{"compound": "monoclinic CrPSSe₃", "space_group": "C2/m, monoclinic", "system": "absolute temperature 600 K", "method": "r2SCAN+rVV10", "κ_L along a in a single 100 nm grain [W/mK]": 2.8, "intragranular κ_lat along the b axis (grain size 100 nm) [W/mK]": 1.8, "κ_L along c in a single 100 nm grain [W/mK]": 0.47}
{"compound": "tetragonal cesium manganese phosphide CsMnP", "space_group": "P4/nmm, tetragonal", "system": "absolute temperature 600 K", "method": "r2SCAN+rVV10", "κ_L along a in a single 100 nm grain [W/mK]": 1.9, "intragranular κ_lat along the b axis (grain size 100 nm) [W/mK]": 1.9, "κ_L along c in a single 100 nm grain [W/mK]": 0.47}
{"compound": "tetragonal magnesium indium gallium sulfide MgInGaS₄", "space_group": "I-4, tetragonal", "system": "absolute temperature 300 K", "method": "r²SCAN", "κ_L along a in a single 100 nm grain [W/mK]": 4.0, "intragranular κ_lat along the b axis (grain size 100 nm) [W/mK]": 4.0, "κ_L along c in a single 100 nm grain [W/mK]": 4.4}
{"compound": "hexagonal S₂Se₂VW", "space_group": "P-6m2, hexagonal", "system": "absolute temperature 300 K", "method": "r2SCAN+rVV10", "κ_L along a in a single 100 nm grain [W/mK]": 30, "intragranular κ_lat along the b axis (grain size 100 nm) [W/mK]": 30, "κ_L along c in a single 100 nm grain [W/mK]": 0.67}
{"compound": "triclinic tantalum sulfide Ta₆S", "space_group": "P-1, triclinic", "system": "absolute temperature 300 K", "method": "r²SCAN", "remark": "metallic, and in good metals electrons carry most of the heat; the lattice part leaves out scattering by electrons, so may be too high", "κ_L along a in a single 100 nm grain [W/mK]": 4.7, "intragranular κ_lat along the b axis (grain size 100 nm) [W/mK]": 4.0, "κ_L along c in a single 100 nm grain [W/mK]": 3.6}
{"compound": "monoclinic S₆Sc₂TeTl₂", "space_group": "C2/m, monoclinic", "system": "absolute temperature 300 K", "method": "r2SCAN+rVV10", "κ_L along a in a single 100 nm grain [W/mK]": 1.3, "intragranular κ_lat along the b axis (grain size 100 nm) [W/mK]": 1.3, "κ_L along c in a single 100 nm grain [W/mK]": 0.58}
{"compound": "Sr3Al3Ge2SbO14", "space_group": "P321", "system": "at 600 K", "method": "r²SCAN", "κ_L along a in a single 100 nm grain [W/mK]": 1.4, "intragranular κ_lat along the b axis (grain size 100 nm) [W/mK]": 1.4, "κ_L along c in a single 100 nm grain [W/mK]": 1.7}
{"compound": "rhombohedral zinc aluminum selenide Zn₃Al₂Se₆", "space_group": "R3, rhombohedral", "system": "absolute temperature 600 K", "method": "r²SCAN", "κ_L along a in a single 100 nm grain [W/mK]": 1.8, "intragranular κ_lat along the b axis (grain size 100 nm) [W/mK]": 1.8, "κ_L along c in a single 100 nm grain [W/mK]": 1.9}
{"compound": "Lu2O2S", "space_group": "P-3m1", "system": "at 300 K", "method": "r²SCAN", "κ_L along a in a single 100 nm grain [W/mK]": 10, "intragranular κ_lat along the b axis (grain size 100 nm) [W/mK]": 10, "κ_L along c in a single 100 nm grain [W/mK]": 4.8}
{"compound": "Hf2ZrN4", "space_group": "Cmcm", "system": "at 600 K", "method": "r²SCAN", "κ_L along a in a single 100 nm grain [W/mK]": 8.0, "intragranular κ_lat along the b axis (grain size 100 nm) [W/mK]": 3.4, "κ_L along c in a single 100 nm grain [W/mK]": 3.2}
{"compound": "tetragonal rubidium zinc phosphide RbZn₄P₃", "space_group": "P4/mmm, tetragonal", "system": "absolute temperature 300 K", "method": "r²SCAN", "κ_L along a in a single 100 nm grain [W/mK]": 2.1, "intragranular κ_lat along the b axis (grain size 100 nm) [W/mK]": 2.1, "κ_L along c in a single 100 nm grain [W/mK]": 0.65}
{"compound": "monoclinic barium copper thorium selenide Ba₂Cu₂ThSe₅", "space_group": "C2/m, monoclinic", "system": "absolute temperature 300 K", "method": "r2SCAN+rVV10", "κ_L along a in a single 100 nm grain [W/mK]": 1.0, "intragranular κ_lat along the b axis (grain size 100 nm) [W/mK]": 2.0, "κ_L along c in a single 100 nm grain [W/mK]": 1.1}